r2SCAN+rVV10 run on Rb4AgAuP2 (C2/m, #12) finished: field gradient Vzz (P) = -3.17 ×10²¹ V/m², field gradient's asymmetry (P) = 0.44
r²SCAN run on TaRhCu (Ama2, #40) finished: field gradient Vzz (Ta) = 4.87 ×10²¹ V/m², field gradient's asymmetry (Ta) = 0.41, quadrupole coupling size (Ta) = 373 MHz, highest NQR line (Ta) = 78.6 MHz, field gradient Vzz (Rh) = -7.04 ×10²¹ V/m², field gradient's asymmetry (Rh) = 0.47
r²SCAN run on Ti3NbAl2C2 (P3m1, #156) finished: field gradient Vzz (Nb) = 3.33 ×10²¹ V/m², field gradient's asymmetry (Nb) = 0.00, quadrupole coupling size (Nb) = 25.8 MHz, highest NQR line (Nb) = 4.30 MHz
r²SCAN run on ordered Cs1.5Rb0.5OsO4 (P-3m1, #164) finished: field gradient Vzz (Rb) = -4.25 ×10²¹ V/m², field gradient's asymmetry (Rb) = 0.01, quadrupole coupling size (Rb) = 13.7 MHz, highest NQR line (Rb) = 6.86 MHz
r²SCAN run on LiCa3P2H (Pnma, #62) finished: field gradient Vzz (Li) = 0.22 ×10²¹ V/m², field gradient's asymmetry (Li) = 0.17, quadrupole coupling size (Li) = 0.208 MHz, highest NQR line (Li) = 0.105 MHz, field gradient Vzz (H) = 0.048 ×10²¹ V/m², field gradient's asymmetry (H) = 0.75
r2SCAN+rVV10 run on Fr3NaCl4 (Amm2, #38) finished: field gradient Vzz (Na) = -1.20 ×10²¹ V/m², field gradient's asymmetry (Na) = 0.55, quadrupole coupling size (Na) = 3.01 MHz, highest NQR line (Na) = 1.58 MHz
r2SCAN+rVV10 run on Sr2CaN (Immm, #71) finished: field gradient Vzz (Sr) = 7.17 ×10²¹ V/m², field gradient's asymmetry (Sr) = 0.11, quadrupole coupling size (Sr) = 52.9 MHz, highest NQR line (Sr) = 8.81 MHz
r²SCAN run on YScPt4In2 (P-6m2, #187) finished: field gradient Vzz (Y) = -4.22 ×10²¹ V/m², field gradient's asymmetry (Y) = 0.00, field gradient Vzz (Sc) = -2.23 ×10²¹ V/m², field gradient's asymmetry (Sc) = 0.00, quadrupole coupling size (Sc) = 11.9 MHz, highest NQR line (Sc) = 2.54 MHz